First-principles data

When the aqueous conversion of [CeF(OH)(H2O)6]²⁺ (square antiprismatic, singlet) to [CeF(OH)(H2O)7]²⁺ (tricapped trigonal prismatic, singlet) (stoichiometry completed with H₂O(l)) is calculated with LC-ωPBE-D3(BJ)/SMD//B3LYP-D4 with no outer waters (remark: not checked against measurements), the ΔG° at 25 °C is 21.6 kJ/mol. We ran ωB97M-V/SMD//B3LYP-D4 with no outer waters on the aqueous conversion of [WO(OH)4(H2O)]⁻ (distorted octahedral, doublet) to [WO(OH)4]⁻ (square pyramidal, doublet) (stoichiometry completed with H₂O(l)) (remark: not checked against measurements) and found that its ΔG° at 25 °C is -15.8 kJ/mol. We ran ωB97M-V/SMD//B3LYP-D4 with 12 explicit outer waters and a learned potential's vibrations on the aqueous conversion of [PbCl(H2O)3]⁺ (seesaw, singlet) to [PbCl(H2O)4]⁺ (square pyramidal, singlet) (stoichiometry completed with H₂O(l)) (remark: not checked against measurements; unsure by about 10 kJ/mol) and found that its ΔG° at 25 °C is 8.0 kJ/mol. We ran PBE0-D3(BJ)/SMD//B3LYP-D4 with no outer waters on the aqueous conversion of [VO(C6H5O2)(OH)(H2O)2]⁺ (distorted octahedral, singlet, ligand bound by 1 phenolic O and 1 phenolic OH, protonated at coordinated phenolic O) to [VO2(C6H6O2)(H2O)3]⁺ (octahedral, singlet, ligand bound by 1 phenolic OH, protonated at coordinated phenolic O and phenolic O) (balanced by liquid water; ligand, in any protonation state: catecholate) (remark: not checked against measurements) and found that its ΔG° at 25 °C is 42.6 kJ/mol. We ran r²SCAN-D4/SMD//B3LYP-D4 with no outer waters on the aqueous conversion of [In(C9H6NO)(H2O)4]²⁺ (octahedral, singlet, ligand bound by 1 phenolic O and 1 ring N) to [In(C9H6NO)(H2O)5]²⁺ (pentagonal bipyramidal, singlet, ligand bound by 1 phenolic O and 1 ring N) (balanced by liquid water; ligand, in any protonation state: 8-hydroxyquinolinate) (remark: not checked against measurements; a structure keeps a stray imaginary mode) and found that its ΔG° at 25 °C is 11.9 kJ/mol. We ran PBE0-D3(BJ)/SMD//B3LYP-D4 with no outer waters on the aqueous conversion of [Fe(C2H6O7P2)(H2O)4] (octahedral, quintet, ligand bound by 2 phosphoryl O, protonated at alcohol O and phosphoryl O ×2) to [Fe(C2H6O7P2)(H2O)3] (octahedral, quintet, ligand bound by 1 alcohol OH and 2 phosphoryl O, protonated at coordinated alcohol O and phosphoryl O ×2) (balanced by liquid water; ligand, in any protonation state: 1-hydroxyethane-1,1-diphosphonate) (remark: not checked against measurements) and found that its ΔG° at 25 °C is 5.3 kJ/mol. When the aqueous conversion of [Ni(C2H3O2)2(H2O)3] (distorted octahedral, triplet, ligand bound by 3 carboxyl O) to [Ni(C2H3O2)2(H2O)4] (octahedral, triplet, ligand bound by 2 carboxyl O) (balanced by liquid water; ligand, in any protonation state: acetate) is calculated with LC-ωPBE-D3(BJ)/SMD//B3LYP-D4 with no outer waters (remark: not checked against measurements), the ΔG° at 25 °C is 4.3 kJ/mol. We ran r²SCAN-D4/SMD//B3LYP-D4 with no outer waters on the aqueous conversion of [Co(HO2)(O2)(H2O)4] (octahedral, quintet, ligand bound by 2 O, protonated at O) to [Co(HO2)(O2)(H2O)3] (octahedral, singlet, ligand bound by 3 O, protonated at O) (balanced by liquid water; ligand, in any protonation state: peroxide) (remark: not checked against measurements; a ligand is largely a radical, so the oxidation state is only formal) and found that its ΔG° at 25 °C is 5.6 kJ/mol.